Formula; Symmetry; Method; Result
KNiIrCl6; No. 149; r²SCAN+U+rVV10; spontaneous magnetization 0.10 T
YScGe; No. 139; r2SCAN; "spontaneous magnetization 0.14 T; spin polarization ratio at the Fermi level 53 %"
C16H12CuN4O4; No. 15; r²SCAN+rVV10; spontaneous magnetization 0.032 T
Ba6SrCa2; No. 69; r2SCAN; "spontaneous magnetization 0.010 T; spin polarization ratio at the Fermi level 3 %"
SrAmO4; No. 57; r2SCAN; spontaneous magnetization 0.40 T
CeY4N5; No. 87; r2SCAN; "spontaneous magnetization 0.035 T; spin polarization ratio at the Fermi level 74 %"
EuI3O9; P21/c; r2SCAN; spontaneous magnetization 0.35 T
Zr5FeBi2; No. 55; r2SCAN; "spontaneous magnetization 0.016 T; spin polarization ratio at the Fermi level -14 %"
VW3P8; No. 8; r2SCAN; "spontaneous magnetization 0.038 T; spin polarization ratio at the Fermi level 12 %"
Y3MnNi8; No. 160; r2SCAN; "spontaneous magnetization 0.37 T; spin polarization ratio at the Fermi level -47 %"
C6H12MnO14P2; No. 2; r²SCAN+U+rVV10; spontaneous magnetization 0.18 T
ZrFeAs; I4/mmm; r2SCAN; "spontaneous magnetization 0.59 T; spin polarization ratio at the Fermi level -6 %"
MnAg3Zn4; P4/mmm; r2SCAN; "spontaneous magnetization 0.35 T; spin polarization ratio at the Fermi level -13 %"
Ce12Re5C15; No. 189; r2SCAN; "spontaneous magnetization 0.22 T; spin polarization ratio at the Fermi level 70 %"
NiV3(PO4)4; No. 6; r²SCAN+U; spontaneous magnetization 0.30 T
MnN2F2; No. 12; r²SCAN+rVV10; spontaneous magnetization 0.80 T